Compound, Space group, Case, Theory, Cell volume per atom [Å³ per atom]
C8H2Cl4O4, C2/m, -, SevenNet-0+D3(BJ) (machine-learned potential), 15.2
Cu3FeZr4, P4/mmm, -, EAM (force field), 16.1
HgPbSe2, Pnma, -, r²SCAN, 28.8
ordered Sr0.5Ca0.5Pt2Sb2, P4mm, under biaxial strain of +1.5% in the (001) plane, MACE-MPA-0 (machine-learned potential), 23.8